Within r2SCAN+SOC, In_Hg in Cu2HgSiSTe3 [Cm, monoclinic] (1/4 substitution) (remark: doubtful: it includes the strain energy of another functional's geometry) is found to have a ΔE_sub of 0.09 eV.
Li_In in rocksalt indium arsenide [Fm-3m, cubic] (1/16 substitution) was studied in r2SCAN (remark: doubtful), where its ΔE_sub equals -0.12 eV.
B_P (site 1 of 2) in La5P4S [C2/m, monoclinic] (1/12 substitution) was studied in PBEsol, where its ΔE_sub equals 4.41 eV.
Bi substituting for P in Ag3PS4 [Pmn21] (1 in 4) was studied in r2SCAN+rVV10, where its ΔE_sub equals 1.80 eV.
Within rev-vdW-DF2, Au_Sn in cotunnite-type stannous chloride [Pnma, orthorhombic] (1/8 substitution) is found to have a ΔE_sub of 3.23 eV.
Be_Al in RuAl2 [Fddd, orthorhombic] (1/32 substitution) was studied in PET-OMat-S (machine-learned potential), where its ΔE_sub equals 0.56 eV.
Mn_Ti in Ti2CrCo [Fm-3m, cubic] (1/16 substitution) was studied in r2SCAN (remark: doubtful), where its ΔE_sub equals -0.14 eV.
Within SCAN+rVV10, Ti_Hf (site 1 of 3) in Hf5C4N [C2/m, monoclinic] (1/15 substitution) (remark: doubtful: it includes the strain energy of another functional's geometry) is found to have a ΔE_sub of 0.51 eV.
Au_Co (10-fold site) in NiCo2Ge2 [Pmma, orthorhombic] (1/12 substitution) was studied in WC (remark: doubtful: it includes the strain energy of another functional's geometry), where its ΔE_sub equals 1.61 eV.
Within r2SCAN+SOC, B_C (next to 3 Ta and 3 V) in TaNbVC2 [R3m, rhombohedral] (1/14 substitution) (remark: doubtful: it includes the strain energy of another functional's geometry) is found to have a ΔE_sub of 0.12 eV.
Within r2SCAN, Pt_Au in Sr2AuZn5 [P21/m, monoclinic] (1/4 substitution) is found to have a ΔE_sub of -0.30 eV.
Within r2SCAN+rVV10, Te_S (4-fold site) in magnesium pyrosulfate (MgS2O7) [P-1, triclinic] (1/8 substitution) (remark: doubtful: the cell isn't fully relaxed) is found to have a ΔE_sub of 3.50 eV.
Au substituting for Cu in Sr2Cu2Zn [C2/m] (1 in 14) was studied in HSE06, where its ΔE_sub equals -1.22 eV.
Nb_Pt (11-fold site) in Pt2Ge [P31m, trigonal] (1/18 substitution) was studied in BEEF-vdW (remark: doubtful: it includes the strain energy of another functional's geometry), where its ΔE_sub equals 0.17 eV.
Within r2SCAN+SOC, W_As in Cu3AsS4 [P-43m, cubic] (1/4 substitution) is found to have a ΔE_sub of -1.22 eV.
Within HSE06, Zn substituting for Ni in BiNiF6 [R-3] (1 in 4) (remark: doubtful: it includes the strain energy of another functional's geometry) is found to have a ΔE_sub of -0.07 eV.
Within HSE06, Ag substituting for Cu in PtCuTe4 [P2/m] (1 in 8) is found to have a ΔE_sub of 0.13 eV.
Zr_Sc in MgSc2Co [P4/mmm, tetragonal] (1/16 substitution) was studied in r2SCAN, where its ΔE_sub equals 0.31 eV.
In_Ga (site 3 of 4) in Ga8PAs7 [P2, monoclinic] (1/16 substitution) was studied in PBEsol, where its ΔE_sub equals 0.38 eV.
Within MACE-MPA-0 (machine-learned potential), Pt substituting for Ti in beta-Ti3Au [Pm-3n] (1 in 24) is found to have a ΔE_sub of -1.14 eV.
Within r2SCAN, Ge_Al in Sr2FeAlO6 [P4/mmm, tetragonal] (1/4 substitution) is found to have a ΔE_sub of 2.17 eV.
Ga substituting for Mg in MgLa2SiO6 [R-3] (1 in 7) was studied in vdW-DF-C09 (remark: doubtful: it includes the strain energy of another functional's geometry), where its ΔE_sub equals 4.82 eV.
Ag_In in AuCu4In [F-43m, cubic] (1/4 substitution) was studied in WC (remark: doubtful: it includes the strain energy of another functional's geometry), where its ΔE_sub equals 0.43 eV.
Ag_Pt in Cr3Si-type Ti3Pt (1/8 substitution) was studied in r2SCAN, where its ΔE_sub equals 2.82 eV.